WZrGe2 in P4/mmm, at 5 GPa | DFT (PBE) | electronic density of states near the Fermi level (within about 0.2 eV) 0.666 states/eV per atom | ⟨v_F⟩ 4.216 10⁵ m/s
orthorhombic Au3Cu3Sn2 in #38, +3.38% shear strain between [001] and [100] | DFT-LDA | electronic density of states near the Fermi level (within about 0.2 eV) 0.262 states/eV per atom | energy relative to the unstrained structure 2.575 meV per atom | σ_shear 1.557 GPa
monoclinic CoNiPt2Si4 in #6 | DFT (PBE) | electronic density of states near the Fermi level (within about 0.2 eV) 0.271 states/eV per atom
MoN in P63/mmc | DFT-LDA | electronic density of states near the Fermi level (within about 0.2 eV) 0.377 states/eV per atom
tetragonal CNNbZr in #123 | DFT (PBE) | electronic density of states near the Fermi level (within about 0.2 eV) 0.375 states/eV per atom | ⟨v_F⟩ 7.601 10⁵ m/s
rhombohedral HgIn in #166, -2.25% biaxial strain in the (0001) plane | rSCAN | electronic density of states near the Fermi level (within about 0.2 eV) 0.432 states/eV per atom | ⟨v_F⟩ 12.55 10⁵ m/s
VNiSi in F-43m, +1.5% biaxial strain in the (111) plane | DFT-LDA | electronic density of states near the Fermi level (within about 0.2 eV) 1.352 states/eV per atom | ⟨v_F⟩ 1.331 10⁵ m/s | spin polarization ratio near the Fermi energy 81.69 % | maximum local spin moment 0.874 μB
C15 TaV2 in Fd-3m, on the lattice of HfV2 | WC | electronic density of states near the Fermi level (within about 0.2 eV) 1.435 states/eV per atom
rhombohedral CuGaO2 in #160 | WC | electronic density of states near the Fermi level (within about 0.2 eV) 0.355 states/eV per atom | ⟨v_F⟩ 1.803 10⁵ m/s
orthorhombic CN3Ti4 in #65, +2% biaxial strain in the (001) plane | DFT-LDA | electronic density of states near the Fermi level (within about 0.2 eV) 0.372 states/eV per atom | energy relative to the unstrained structure 14.72 meV per atom | direction-averaged in-plane stress σ_ip (positive for tension) 12.43 GPa
hexagonal CaCu5 in #191 | SCAN | electronic density of states near the Fermi level (within about 0.2 eV) 0.405 states/eV per atom
Si2GeC in P-4m2, -1.6% uniaxial strain along [110] | DFT (PBEsol) | electronic density of states near the Fermi level (within about 0.2 eV) 0.228 states/eV per atom | ⟨v_F⟩ 5.430 10⁵ m/s
hexagonal GeHgNi4 in #187 | DFT (PBE) | electronic density of states near the Fermi level (within about 0.2 eV) 0.683 states/eV per atom
monoclinic AsFe3P2Rh3 in #6, +0.75% uniaxial strain along [010] | DFT (PBE) | electronic density of states near the Fermi level (within about 0.2 eV) 0.701 states/eV per atom | spin polarization ratio near the Fermi energy -76.29 % | maximum local spin moment 2.425 μB | energy relative to the unstrained structure 0.290 meV per atom | uniaxial stress (+ tensile, − compressive) 0.772 GPa
CrNiSe2 in P-3m1, +0.8% uniaxial strain along [1-100] | WC | electronic density of states near the Fermi level (within about 0.2 eV) 0.604 states/eV per atom | spin polarization ratio near the Fermi energy 53.29 % | maximum local spin moment 2.820 μB
monoclinic PtSe4W in #10 | rVV10 | electronic density of states near the Fermi level (within about 0.2 eV) 0.561 states/eV per atom